When Hf adsorbed on free-standing single-layer 2H-MoSe2 is calculated with r2SCAN+rVV10 + spin-orbit coupling (remark: the same atoms are lower as another defect; such values missed their lab check), the transition level above valence band (+1/0) is 0.73 eV, the transition level below conduction band (+1/0) is 0.73 eV, the transition level relative to the vacuum level (+1/0) is -4.75 eV, the transition level above valence band (0/-1) is 1.51 eV, the transition level below conduction band (0/-1) is -0.04 eV and the transition level relative to the vacuum level (0/-1) is -3.97 eV.
We ran r2SCAN with HSE06 band edges on a tantalum substitutional on hafnium (TaHf) in o-HfO2 (space group Pca2_1, orthorhombic) (remark: spin-orbit coupling matters here, and is left out; less sure for a partly filled d or f shell; an unsure finite-size correction; the host's gap may be too narrow; this method missed its lab check) and found that its transition level above valence band (-3/-5) is 5.51 eV and its transition level below conduction band (-3/-5) is 0.57 eV.
We ran HSE06 hybrid DFT on a chromium substitutional on gallium (CrGa) in alpha-GaN (remark: less sure for a partly filled d or f shell; the host's gap may be too narrow; this method missed its lab check) and found that its transition level above valence band (+1/0) is 2.02 eV, its transition level below conduction band (+1/0) is 1.19 eV, its transition level above valence band (0/-1) is 2.99 eV and its transition level below conduction band (0/-1) is 0.22 eV.
When an antimony substitutional on gallium (SbGa) in ZnInGaO4 (space group R3m, rhombohedral) is calculated with HSE06 hybrid DFT (remark: the host's gap may be too narrow), the transition level above valence band (+2/0) is 2.72 eV and the transition level below conduction band (+2/0) is 0.32 eV.
When a silver substitutional on gallium (AgGa) in zinc-blende GaAs (space group F-43m, cubic) is calculated with r2SCAN with HSE06 band edges (remark: spin-orbit coupling matters here, and is left out; a charge may not be stable; less sure for a partly filled d or f shell), the transition level above valence band (0/-1) is 0.36 eV and the transition level below conduction band (0/-1) is 0.99 eV. Measurements on GaAs (F-43m) find a defect level above the valence band of 0.23 eV (for Ag, acceptor, substitutional, DLTS) and a defect level above the valence band of 0.238 eV (single crystal, for Ag, acceptor).
We ran HSE06 hybrid DFT on a vacancy of S beside a vacancy of S across the layer in free-standing monolayer GeS (puckered) (remark: such values missed their lab check) and found that its transition level above valence band (+1/0) is 0.45 eV, its transition level below conduction band (+1/0) is 2.01 eV, its transition level relative to the vacuum level (+1/0) is -5.14 eV, its transition level above valence band (0/-1) is 1.86 eV, its transition level below conduction band (0/-1) is 0.59 eV and its transition level relative to the vacuum level (0/-1) is -3.73 eV.
We ran DD-r2SCAN on an antimony substitutional on nitrogen (SbN) in beta-Si3N4 (nitrogen site having 3 silicon neighbours, mean distance 1.74 Å, excess of spin-up over spin-down worth 1 μB at charge -1 and 0 μB at charge -2, charge -2 relaxed to a metastable form) (remark: it has rearranged away from the named sites; one charge is never the lowest (negative U)) and found that its transition level above valence band (-1/-2) is 5.27 eV and its transition level below conduction band (-1/-2) is 1.68 eV.
We ran HSE06 hybrid DFT on interstitial Zn in β-MoSi2 (space group P6222) (remark: an unsure finite-size correction; a lower state may be missing; a charge may not be stable; this method missed its lab check) and found that its transition level above valence band (+2/0) is 0.41 eV and its transition level below conduction band (+2/0) is 0.12 eV.
We ran DD-RSH-CAM on a carbon substitutional on selenium (CSe) in cadmoselite (CdSe) (remark: spin-orbit coupling matters here, and is left out) and found that its transition level above valence band (+3/+2) is 0.30 eV, its transition level below conduction band (+3/+2) is 1.80 eV, its transition level above valence band (+2/0) is 0.73 eV, its transition level below conduction band (+2/0) is 1.37 eV, its transition level above valence band (0/-1) is 1.13 eV and its transition level below conduction band (0/-1) is 0.97 eV.
When a tantalum substitutional on aluminum (TaAl) in ordered Sc0.125Al0.875N (space group Cm, monoclinic) (ordered alloy, Wyckoff position 2a, coordinated by 4 N at an average distance of 1.91 Å) is calculated with r2SCAN with HSE06 band edges (remark: spin-orbit coupling matters here, and is left out; less sure for a partly filled d or f shell; a charge may not be stable; the host's gap may be too narrow), the transition level above valence band (-1/-2) is 5.34 eV and the transition level below conduction band (-1/-2) is 0.01 eV.
We ran r2SCAN with HSE06 band edges + a hydrogenic model with r2SCAN's band mass on a silicon interstitial (Si_i) in WO3 (space group P2_1/c, monoclinic) (remark: a lower state may be missing; the host's gap is unsure) and found that its transition level above valence band (+4/+3) is 2.90 eV, its transition level below conduction band (+4/+3) is 0.20 eV, its transition level above valence band (+3/+2) is 3.00 eV, its transition level below conduction band (+3/+2) is 0.11 eV, its transition level above valence band (+2/+1) is 3.05 eV and its transition level below conduction band (+2/+1) is 0.05 eV.
When a substitutional zinc impurity adjacent to a substitutional nitrogen impurity (ZnSi–NSi) in diamond cubic Si (space group Fd-3m, cubic) (most stable configuration of each charge state) is calculated with HSE06 hybrid DFT, the transition level above valence band (0/-1) is 0.26 eV, the pressure coefficient of the transition level's height above the valence band (0/-1) is 15 meV/GPa and the pressure coefficient of the transition level's depth below the conduction band (0/-1) is -33 meV/GPa.
We ran r2SCAN+rVV10 on the Re-on-Mo substitutional defect in suspended monolayer 2H-MoS2 subjected to 2% equibiaxial tension (remark: depends on the cell's size; such values missed their lab check) and found that its transition level above valence band (+1/0) is 0.79 eV, its transition level below conduction band (+1/0) is 0.50 eV and its transition level relative to the vacuum level (+1/0) is -5.22 eV.
When an antimony substitutional on yttrium (SbY) in YAG (Y3Al5O12) is calculated with r2SCAN with HSE06 band edges (remark: a charge may not be stable; the host's gap may be too narrow), the transition level above valence band (+2/+1) is 2.36 eV, the transition level below conduction band (+2/+1) is 3.90 eV, the transition level above valence band (+1/0) is 2.43 eV and the transition level below conduction band (+1/0) is 3.82 eV.
When Si on N's site in YAl3N4 (space group Cm) (an ordered alloy, on the 2a site with 4 Al neighbours at a mean 2.02 Å) is calculated with DD-RSH-CAM (remark: a lower state may be missing; this method missed its lab check), the transition level above valence band (0/-1) is 2.48 eV and the transition level below conduction band (0/-1) is 1.79 eV.
When a phosphorus monovacancy adjacent to a gallium monovacancy (VP–VGa) in zinc-blende GaP (most stable configuration of each charge state) is calculated with DD-r2SCAN (remark: not checked against measurements), the transition level above valence band (0/-2) is 0.97 eV, the pressure coefficient of the transition level's height above the valence band (0/-2) is -69 meV/GPa and the pressure coefficient of the transition level's depth below the conduction band (0/-2) is 51 meV/GPa.
When a copper substitutional on gallium (CuGa) in alpha-Ga2O3 is calculated with DD-RSH-CAM (remark: less sure for a partly filled d or f shell; the host's gap may be too wide; this method missed its lab check), the transition level above valence band (+1/0) is 1.49 eV, the transition level below conduction band (+1/0) is 4.41 eV, the transition level above valence band (0/-1) is 2.56 eV and the transition level below conduction band (0/-1) is 3.35 eV.
We ran DD-RSH-CAM on Mg on Ti's site in anatase TiO2 (space group I41/amd) and found that its transition level above valence band (+4/+1) is 1.26 eV and its transition level below conduction band (+4/+1) is 3.40 eV.
We ran r2SCAN meta-GGA on a cadmium substitutional on silicon (CdSi) in 4H-SiC (space group P6_3mc, hexagonal) (most stable configuration of each charge state) (remark: its two charges lie on unlike sites or axes; not checked against measurements) and found that its transition level above valence band (-1/-2) is 1.20 eV, its pressure coefficient of the transition level's height above the valence band (-1/-2) is 6 meV/GPa and its pressure coefficient of the transition level's depth below the conduction band (-1/-2) is -4 meV/GPa.
We ran rev-vdW-DF2 on free-standing SnO monolayer with Cl at the O site (remark: the same atoms are lower as another defect; an unsure charge correction; such values missed their lab check) and found that its transition level above valence band (-1/-2) is 3.33 eV, its transition level below conduction band (-1/-2) is -0.28 eV and its transition level relative to the vacuum level (-1/-2) is -2.26 eV.
We ran HSE06 hybrid DFT on S_Mo substitutional impurity in unsupported Janus monolayer MoSSe with 2H structure (remark: such values missed their lab check) and found that its transition level above valence band (+1/0) is 0.28 eV, its transition level below conduction band (+1/0) is 1.82 eV, its transition level relative to the vacuum level (+1/0) is -5.78 eV, its transition level above valence band (0/-1) is 1.40 eV, its transition level below conduction band (0/-1) is 0.71 eV and its transition level relative to the vacuum level (0/-1) is -4.67 eV.
When Sb on Cu's site in Cu2O (space group Pn-3m) is calculated with r2SCAN with HSE06 band edges (remark: spin-orbit coupling matters here, and is left out), the transition level above valence band (+2/+1) is 0.55 eV, the transition level below conduction band (+2/+1) is 1.48 eV, the transition level above valence band (+1/0) is 1.05 eV and the transition level below conduction band (+1/0) is 0.99 eV.
When Sr on Si's site in GeSi3 (space group P-4m2) (an ordered alloy, on the 2g site with 2 Si + 2 Ge neighbours at a mean 2.38 Å) is calculated with r2SCAN with HSE06 band edges (remark: a charge may not be stable; this method missed its lab check), the transition level above valence band (0/-1) is 0.70 eV, the transition level below conduction band (0/-1) is 0.22 eV, the transition level above valence band (-1/-2) is 0.92 eV and the transition level below conduction band (-1/-2) is 0.00 eV.
When interstitial Si in monoclinic As2Se3 (space group P21/c) is calculated with DD-RSH-CAM (remark: a lower state may be missing; this method missed its lab check), the transition level above valence band (+2/0) is 0.91 eV and the transition level below conduction band (+2/0) is 1.27 eV.